Computed values

1. amorphous InGaZnO₄ quenched at 270 K/ps, H that isn't a hydroxyl's at interstitial H (charge 0; with a neutral H atom or a hole on O): LAK on r²SCAN geometries (remark: a learned potential made the glass; such forms are almost never the stable ones; some sites aren't minima in HSE06; most sites ionize in HSE06) average isotropic ¹H hyperfine coupling constant over 8 sites 760 MHz, isotropic part of the hydrogen-1 hyperfine tensor (lowest of 8 sites) 515 MHz, ¹H Fermi contact hyperfine coupling (highest of 8 sites) 1011 MHz, standard deviation (1σ) of the ¹H isotropic hyperfine coupling constant over 8 sites 181 MHz
2. amorphous Ga-Zn-O with Ga:Zn = 1:1, H atom (neighbours Ga at 1.62 Å (which has 3 O), Zn at 1.93 Å (3 O); nearest O at 2.77 and 2.92 Å) at an O vacancy holding one H (charge 0; as H on metal; the missing O was bonded to 2 Ga and 1 Zn; nearest metals Zn at 1.8 Å, Ga at 1.9 Å, Ga at 2.1 Å, Zn at 3.4 Å and Ga at 3.5 Å): HSE06 on r²SCAN geometries (remark: not checked against measurements; a learned potential made the glass; this form is never the stable one in HSE06) one-third of the trace of the ¹H hyperfine tensor 61.8 MHz, weakest principal hyperfine coupling to the hydrogen-1 nucleus 53.5 MHz, ¹H A-tensor principal value (middle by absolute value) 55.8 MHz, principal value of A(¹H) with the largest magnitude 76.2 MHz
3. amorphous Ga-Zn-O with Ga:Zn = 1:2, H atom (neighbours Zn at 1.72 Å (which has 5 O), Ga at 1.95 Å (4 O); nearest O at 2.28 and 2.29 Å) with the most spin in its sphere at interstitial H (charge 0; as H on metal; nearest metals Zn at 1.7 Å, Ga at 1.9 Å, Ga at 2.7 Å, Zn at 2.9 Å and Ga at 2.9 Å): r2SCAN (remark: a learned potential made the glass; the structure isn't a minimum in HSE06; this form is never the stable one in HSE06) one-third of the trace of the ¹H hyperfine tensor 872 MHz, weakest principal hyperfine coupling to the hydrogen-1 nucleus 869 MHz, ¹H A-tensor principal value (middle by absolute value) 873 MHz, principal value of A(¹H) with the largest magnitude 875 MHz
4. amorphous Ga-Zn-O with Ga:Zn = 2:1, H atom (neighbours Zn at 1.71 Å (which has 3 O), Ga at 1.84 Å (3 O); nearest O at 2.47 and 2.51 Å) at an O vacancy holding one H (charge 0; as H on metal; the missing O was bonded to 2 Ga and 2 Zn; nearest metals Ga at 1.9 Å, Zn at 2.1 Å, Ga at 2.1 Å, Zn at 3.2 Å and Ga at 3.2 Å): r2SCAN (remark: not checked against measurements; a learned potential made the glass; this form is never the stable one in HSE06) one-third of the trace of the ¹H hyperfine tensor 93 MHz, weakest principal hyperfine coupling to the hydrogen-1 nucleus 88.0 MHz, ¹H A-tensor principal value (middle by absolute value) 90.0 MHz, principal value of A(¹H) with the largest magnitude 101 MHz
5. a-InGaZnO (In:Ga:Zn = 3:1:2), H atom (neighbours Zn at 1.73 Å (which has 4 O); nearest O at 2.24 and 2.44 Å) with the most spin in its sphere at interstitial H (charge 0; as H on metal; nearest metals Zn at 1.7 Å, In at 2.6 Å, In at 2.7 Å, Zn at 3.0 Å and Ga at 3.0 Å): HSE06 on r²SCAN geometries (remark: a learned potential made the glass; the structure isn't a minimum in HSE06; this form is never the stable one in HSE06) one-third of the trace of the ¹H hyperfine tensor 1074 MHz, weakest principal hyperfine coupling to the hydrogen-1 nucleus 1070 MHz, ¹H A-tensor principal value (middle by absolute value) 1074 MHz, principal value of A(¹H) with the largest magnitude 1076 MHz
6. amorphous Ga-Zn-O with Ga:Zn = 5:1, H atom (neighbours Ga at 1.59 Å (which has 4 O); nearest O at 2.53 and 2.57 Å) at an O vacancy holding one H (charge 0; as H on metal; the missing O was bonded to 3 Ga; nearest metals Ga at 1.6 Å, Ga at 1.7 Å, Ga at 1.9 Å, Zn at 3.2 Å and Ga at 3.3 Å): r2SCAN (remark: not checked against measurements; a learned potential made the glass; this form is never the stable one in HSE06) one-third of the trace of the ¹H hyperfine tensor 17.5 MHz, weakest principal hyperfine coupling to the hydrogen-1 nucleus 15.4 MHz, ¹H A-tensor principal value (middle by absolute value) 15.4 MHz, principal value of A(¹H) with the largest magnitude 21.7 MHz
7. amorphous In-Ga-Zn oxide (In:Ga:Zn = 1:1:2), H atom (neighbours Ga at 1.66 Å (which has 3 O), Zn at 1.70 Å (3 O); nearest O at 2.67 and 2.81 Å) at an O vacancy holding one H (charge 0; as H on metal; the missing O was bonded to 1 Ga and 2 Zn; nearest metals Ga at 1.8 Å, Zn at 2.1 Å, Zn at 2.7 Å, Zn at 2.8 Å and Zn at 3.7 Å): HSE06 on r²SCAN geometries (remark: not checked against measurements; a learned potential made the glass; it may ionize in a larger cell; this form is never the stable one in HSE06) one-third of the trace of the ¹H hyperfine tensor 12.8 MHz, weakest principal hyperfine coupling to the hydrogen-1 nucleus 11.1 MHz, ¹H A-tensor principal value (middle by absolute value) 11.3 MHz, principal value of A(¹H) with the largest magnitude 16.2 MHz
8. amorphous In-Ga-O with In:Ga = 1:2, H atom (neighbours In at 2.05 Å (which has 6 O), In at 2.19 Å (5 O); nearest O at 1.81 and 2.40 Å) at an O vacancy holding two H (charge +1; as two H on metals; the missing O was bonded to 1 In and 2 Ga; nearest metals Ga at 1.8 Å, In at 2.4 Å, In at 3.1 Å, Ga at 3.3 Å and Ga at 3.4 Å): HSE06 on r²SCAN geometries (remark: a learned potential made the glass; this form is never the stable one in HSE06) one-third of the trace of the ¹H hyperfine tensor 757 MHz, weakest principal hyperfine coupling to the hydrogen-1 nucleus 752 MHz, ¹H A-tensor principal value (middle by absolute value) 757 MHz, principal value of A(¹H) with the largest magnitude 762 MHz